Simulation summary

| Compound | Symmetry | Theory | Remark | Magnetic moment [μB/atom] |
|---|---|---|---|---|
| Nb₅Sr₂O₉ | P4/mmm | r2SCANh | - | 0.01 |
| Ca₂TeCl₂ | P-3m1 | r2SCAN+rVV10 | - | 0.00 |
| Rh₃Ru₅ | Pmm2 | r2SCAN+rVV10 | - | 0.00 |
| Sc3Al5O12 | Ia-3d | hybrid DFT (HSE06) | - | 0.00 |
| MnCrB₂ | Amm2 | DFT (r2SCAN) | - | 0.00 |
| Y₅AsTe₄ | I4/mmm | r2SCAN+rVV10 | - | 0.00 |
| MoCdTeO₆ | P-42₁m | r2SCAN+D4 | - | 0.00 |
| MgNiBr4 | R-3m | r2SCAN+rVV10 | the magnetic order is undecided | 0.33 |